We ran r²SCAN on the (101) surface of barium cerium zirconium oxide (Ba₅Ce₄ZrO₁₅) [C2/m] and found that its γ_surf is 0.89 J m-2.
When the (110) surface of zirconium zinc oxide (Zr₃Zn₂O) [P4₁32] is calculated with r²SCAN, the γ_surf is 1.69 J m-2.
We ran r²SCAN on the (021) surface of sodium strontium chloride (Na₂SrCl₄) [Cmcm] and found that its γ_surf is 0.29 J m-2.
We ran r²SCAN on Al₂CS(0001) surface [P3̄m1] and found that its γ_surf is 0.03 J m-2.
We ran r²SCAN+rVV10 on the (20-1) surface of PtAu2Sn4 [C2/m] and found that its γ_surf is 0.84 J m-2.
We ran r²SCAN on the (011) surface of copper cadmium indium selenide (Cu₂CdIn₂Se₅) [C222₁] and found that its γ_surf is 0.40 J m-2.
When the (112̄2) surface of zirconium nitride (Zr₂N) [P3̄1m] is calculated with r²SCAN, the γ_surf is 1.94 J m-2.
When Li₂BaMnV₂O₈(0001) surface [P3̄] is calculated with r²SCAN+U, the γ_surf is 0.72 J m-2.
When the (311) surface of magnesium nickel oxide (Mg₆NiO₈) [Fm3̄m] (nonmagnetic calculation) is calculated with r²SCAN+U (remark: may be polar), the γ_surf is 2.23 J m-2.
We ran r²SCAN on the (101) surface of Ca2Si2As3P [C2] and found that its γ_surf is 0.67 J m-2.
We ran r²SCAN on the (0001) surface of SrGa2O4 [P63] (remark: may be polar) and found that its γ_surf is 1.17 J m-2.
When the (111) surface of RbSmSe4 [P4/nbm] is calculated with r²SCAN+rVV10, the γ_surf is 0.55 J m-2.
We ran r²SCAN+U on the (11-2) surface of Zn3Ni4Sb2O12 [C2/c] (remark: may be polar) and found that its γ_surf is 1.34 J m-2.
When the (100) surface of lanthanum nickel antimonide (La₁₂Ni₆Sb) [Im3̄] (nonmagnetic calculation) is calculated with r²SCAN, the γ_surf is 0.86 J m-2.
We ran r²SCAN on TiNiSi-type MnCoSi(100) surface and found that its γ_surf is 2.19 J m-2.
When the (111̄) surface of potassium aluminum oxide (K₃AlO₃) [C2/m] is calculated with r²SCAN, the γ_surf is 0.39 J m-2.